SevenNet-0 (machine-learned potential) run on Cu2Al5 (I4/mmm), -0.75% biaxial strain in the (100) plane finished: energy relative to the unstrained cell = 0.372 meV/atom, mean in-plane stress, positive in tension = -0.544 GPa
GGA-PBEsol run on HfPdRuGa (F-43m) (remark: without LO-TO splitting) finished: highest zone-center phonon frequency = 170 cm⁻¹
HSE06+D3(BJ) run on C4H20Cl6Ir2O6 (P-1), -0.8% biaxial strain in the (001) plane finished: calculated band gap = 3.74 eV
GGA-PBEsol run on Ir3Co2 (Cmmm) finished: bulk modulus = 312 GPa
r2SCAN+D3(BJ) run on scandium(III) sulfide (Fddd) finished: volume = 20.9 Å³ per atom
GGA-PBEsol run on MgSc3O (Cmcm) finished: density of states within about 0.2 eV of the Fermi level = 0.801 states/eV per atom, energy relative to the Pm-3m structure = 60.34 meV/atom
optPBE-vdW run on Pd3Au2AgIn2 (R3m) finished: density of states within about 0.2 eV of the Fermi level = 0.355 states/eV per atom
GGA-PBEsol run on WSn4C5 (P3m1) finished: formation energy = 0.84 eV per atom
GGA-PBEsol run on K2TlPO4 (Imm2), +0.75% biaxial strain in the (001) plane (remark: doubtful) finished: hole mass (harmonic mean over directions) = 1.344 m_e
LDA run on SnZrVS6 (P3m1) finished: largest spin moment on one atom = 1.055 μB
GGA-PBEsol run on Nb2CrB6 (P6/mmm) finished: lowest optical phonon at the zone centre (negative if imaginary) = 173.3 cm⁻¹
GGA-PBEsol run on Zr4Cu4Si3Ge (Pm), at the lattice parameters of Zr4Ir4Si3Ge finished: density of states within about 0.4 eV of the Fermi level = 0.467 states/eV per atom